| formula | space group | system | method | remark | result |
|---|---|---|---|---|---|
| NiSi2P3 | Imm2 | +1.5% uniaxial strain along [001] | GGA-PBEsol | - | mean density of states in a window of roughly ±0.2 eV centred on EF 0.220 states/eV per atom; strain energy Es 1.336 meV atom⁻¹; σ (uniaxial, tension positive) 1.812 GPa |
| niobium(II) sulfide (NbS) | P-6m2 | under biaxial strain of +2% in the (10-10) plane | DFT-LDA | - | mean density of states in a window of roughly ±0.2 eV centred on EF 0.657 states/eV per atom; Fermi velocity averaged over the Fermi surface 5.512 10⁵ m/s |
| Cd₃In₄ | R-3m | at p = 1.5 GPa | GGA-PBEsol | - | mean density of states in a window of roughly ±0.2 eV centred on EF 0.405 states/eV per atom |
| WTi₂Ge₂ | P4/mbm | - | optB88-vdW | - | mean density of states in a window of roughly ±0.2 eV centred on EF 0.419 states/eV per atom |
| Sn₂Au₂Ce | I4/mmm | - | r2SCAN meta-GGA | doubtful | mean density of states in a window of roughly ±0.2 eV centred on EF 1.165 states/eV per atom; largest single-site spin moment (m_max) 1.147 Bohr magnetons |
| InB₃NP₃ | Pm | at p = 6 GPa | r2SCAN meta-GGA | - | mean density of states in a window of roughly ±0.2 eV centred on EF 0.180 states/eV per atom |
| TiIrCo4 | F-43m | -1.2% uniaxial strain along [001] | MS-B86bl | doubtful | mean density of states in a window of roughly ±0.2 eV centred on EF 0.918 states/eV per atom; spin polarisation near the Fermi level -49.39 %; largest single-site spin moment (m_max) 1.646 Bohr magnetons |
| RhLaSi₂ | Cmcm | - | vdW-DF3-opt2 | - | mean density of states in a window of roughly ±0.2 eV centred on EF 0.551 states/eV per atom |
| Ga₂Co₂Se₅ | P-3m1 | at p = 3 GPa | r2SCAN+rVV10 | doubtful | mean density of states in a window of roughly ±0.2 eV centred on EF 0.195 states/eV per atom |
| chalcopyrite TlCuTe₂ | - | fixed CuInTe₂ cell | GGA-PBEsol | - | mean density of states in a window of roughly ±0.2 eV centred on EF 0.106 states/eV per atom |
| WV₂SiGe₅ | P1 | -3.6% [010] uniaxial strain | r2SCAN+rVV10 | - | mean density of states in a window of roughly ±0.2 eV centred on EF 0.469 states/eV per atom; strain energy Es 18.57 meV atom⁻¹; σ (uniaxial, tension positive) -11.95 GPa |
| D019 SnNi₃ | - | - | HSE06 hybrid DFT | - | mean density of states in a window of roughly ±0.2 eV centred on EF 0.309 states/eV per atom |
| VNi3 | P63/mmc | on the lattice of NbNi3 | r2SCAN meta-GGA | - | mean density of states in a window of roughly ±0.2 eV centred on EF 0.856 states/eV per atom |
| Ga₅Sc₄Ba | P4/mmm | - | GGA-PBEsol | doubtful | mean density of states in a window of roughly ±0.2 eV centred on EF 0.541 states/eV per atom |
| Ga₂Cu₂La | P4/nmm | - | r2SCAN+rVV10 | - | mean density of states in a window of roughly ±0.2 eV centred on EF 0.588 states/eV per atom |
| GaZn₂Ca | R-3m | fixed CaCu₂Ga cell | HSE06 hybrid DFT | - | mean density of states in a window of roughly ±0.2 eV centred on EF 0.349 states/eV per atom; Fermi velocity averaged over the Fermi surface 8.018 10⁵ m/s; Voigt–Reuss–Hill shear modulus 27.04 GPa; E_Hill 70.86 GPa; elastic stiffness c11 144.1 GPa; elastic stiffness c12 44.79 GPa |
| Fe₂Zr₂Ta₃ | C2/m | - | AM05 | - | mean density of states in a window of roughly ±0.2 eV centred on EF 0.912 states/eV per atom |
| Y5As4Te | Immm | - | GGA-PBEsol | - | mean density of states in a window of roughly ±0.2 eV centred on EF 0.183 states/eV per atom |
| NiOBr | Pmmn | - | r2SCAN+rVV10 | - | mean density of states in a window of roughly ±0.2 eV centred on EF 0.334 states/eV per atom; spin polarisation near the Fermi level 94.44 %; Voigt–Reuss–Hill shear modulus 27.01 GPa; E_Hill 68.93 GPa; largest single-site spin moment (m_max) 1.006 Bohr magnetons; polycrystalline Poisson's ratio ν (Hill average) 0.276 |
| CmSe2 | Fm-3m | - | PBEsol+U+SOC | - | mean density of states in a window of roughly ±0.2 eV centred on EF 0.741 states/eV per atom; largest single-site spin moment (m_max) 6.566 Bohr magnetons; largest absolute orbital contribution to an atom's magnetic moment 0.072 Bohr magnetons |
| Sc₄La₂As₂S | Cm | under biaxial strain of -2.4% in the (001) plane | WC | - | mean density of states in a window of roughly ±0.2 eV centred on EF 0.970 states/eV per atom |
| Ti3Pd2PtIn3 | P-62m | - | DFT-LDA | - | mean density of states in a window of roughly ±0.2 eV centred on EF 0.876 states/eV per atom; largest single-site spin moment (m_max) 0.000 Bohr magnetons |
| Cd₄AuIrBa₂ | Amm2 | - | GGA-PBEsol | - | mean density of states in a window of roughly ±0.2 eV centred on EF 0.508 states/eV per atom |
| Al₂NiFe | P4/mmm | - | SCAN | - | mean density of states in a window of roughly ±0.2 eV centred on EF 0.430 states/eV per atom; Fermi velocity averaged over the Fermi surface 4.080 10⁵ m/s |